DFT results

MACE-MPA-0 (machine-learned potential) predicts that Sc9Al3O2 (No. 164) has an elastic constant C44 of 42.65 GPa, a Poisson's ratio (Hill average) of 0.233, a longitudinal speed of sound in a polycrystal of 6.510 km/s, a transverse speed of sound in a polycrystal of 3.843 km/s and an elastic Debye temperature of 479.7 K.
DFT-PBEsol predicts that PbBiAsO5 (No. 2) has a hole mass (harmonic mean over directions) of 2.435 m_e, a shear modulus (Hill average) of 21.62 GPa, a Young's modulus (Hill average) of 52.74 GPa, a Poisson's ratio (Hill average) of 0.220 and a longitudinal speed of sound in a polycrystal of 2.845 km/s.
optB88-vdW gives PtPdSi2 (No. 11) ((100) in-plane biaxial strain of -3%) a density of states within about 0.2 eV of the Fermi level of 0.253 states/eV per atom, an energy relative to the unstrained cell of 21.48 meV/atom and a mean in-plane stress, positive in tension of -7.385 GPa.
DFT-r2SCAN gives NbCrN (No. 129) a density of states within about 0.2 eV of the Fermi level of 0.365 states/eV per atom.
vdW-DF-C09 predicts that HfTi3CrC5 (No. 160) (remark: doubtful: the average over energy may be far from the value at the Fermi level itself, and can even change the other way) has a density of states within about 0.2 eV of the Fermi level of 0.308 states/eV per atom.
DFT (LDA) gives zinc-blende GaN (F-43m) a hole mass (harmonic mean over directions) of 0.362 m_e. In the lab, GaN (hexagonal, P63mc) shows a hole mass of 0.8 m_e (300 K).
rSCAN gives Ba3SrGe2O6 (No. 164) ((10-10) in-plane biaxial strain of +2%) (remark: doubtful) a mean electron effective mass of 0.93 m_e.
SevenNet-l3i5 (machine-learned potential) predicts that RuGa2 (No. 70) ((001) in-plane biaxial strain of +1%) has an energy relative to the unstrained cell of 2.164 meV/atom and a mean in-plane stress, positive in tension of 2.348 GPa.
DFT-PBEsol predicts that TiV3O8 (No. 6) ([100], [010] shear strain component = +3.6%) has a net magnetic moment of 0.25 μB/atom.
DFT-r2SCAN predicts that NpBr4 (No. 141) has a theoretical band gap of 0.51 eV.
PET-OMat-S (machine-learned potential) gives Ti4NiCu3 (Pmm2) (remark: without LO-TO splitting) a highest zone-center phonon frequency of 310 cm-1.
DFT-HSE06 gives RuIrCu2Al2 (Fmm2) a density of states within about 0.2 eV of the Fermi level of 0.260 states/eV per atom.